{"formula": "cubic Na3SbSe4", "sg": "I-43m", "case": "-1.2% biaxial strain in the (001) plane", "xc": "DFT (PBE)", "lowest optical phonon at the zone centre (negative if imaginary) [cm⁻¹]": 58.64}
{"formula": "B2 HfPd", "xc": "DFT (PBEsol)", "volume [Å³ per atom]": 17.6}
{"formula": "Ga2AlPAs2", "sg": "P3m1, no. 156", "xc": "DFT (PBE)", "lattice constant a [Å]": 4.003, "lattice constant c [Å]": 9.808, "density [g/cm³]": 4.237, "mean distance to the nearest neighbour [Å]": 2.436}
{"formula": "Ru5Cu2Al7", "sg": "P4/mmm, no. 123", "case": "+0.8% (001) biaxial strain", "xc": "PET-OMat-S (machine-learned potential)", "volume [Å³ per atom]": 13.6}